Simulation summary

At the r²SCAN level, near-interface V_O, monoclinic ZrO2(001) on amorphous SiO2 (depth 1.5 Å into m-ZrO2 measured from interface 1, 3 Zr neighbours) (remark: one site in one model; the same calculation in HSE06 missed its lab check) shows a (+1/0) charge transition level above the VBM of monoclinic ZrO2 of 3.30 eV.